formula & space group & system & functional & mean Fermi velocity [×10⁵ m/s] \\
\hline
NiGe2 & Cmce, orthorhombic & r²SCAN geometry, cell setting with c < b < a & HSE06 & 8.55 \\
InHg10Ba3 & Immm, orthorhombic & relaxed using the r2SCAN functional, a the shortest axis and c the longest & PBEsol & 5.11 \\
Mg3Ba2Si4 & C2/m, monoclinic & at the r2SCAN equilibrium geometry, lattice constants ordered b < a < c & r2SCAN + spin-orbit coupling & 3.74 \\
YPd2Si & Pnma & r2SCAN structure, axes c < b < a & PBEsol & 3.36 \\
NiMoP2 & P6_3/mmc, hexagonal & r²SCAN geometry & r2SCAN & 4.89 \\
Mo3Y2Si4 & P2_1/c, monoclinic & structure optimized with r2SCAN, axes chosen so that b > a > c & PBEsol & 2.28 \\
In8RhLa2 & P4/mmm, tetragonal & r²SCAN geometry & LAK & 7.75 \\
Nb3B4 & Immm, orthorhombic & relaxed using the r2SCAN functional, a the shortest axis and c the longest & r2SCAN + spin-orbit coupling & 7.22 \\
TiP & P6_3/mmc, hexagonal & r²SCAN geometry & LAK & 3.88 \\
beta-NiZrH & Cmcm, orthorhombic & geometry optimized at the r²SCAN level, axis convention a < c < b & LAK & 4.77 \\
B33 HfNi & Cmcm & r2SCAN structure, axes a < c < b & PBEsol & 4.16 \\
LuAgSi & P-62m & r2SCAN structure & r2SCAN & 3.88 \\